First-principles data

In3BN2P2 [Pm, #6] by optB86b-vdW (remark: doubtful: it includes the strain energy of another functional's geometry) → energy of formation -0.04 eV/atom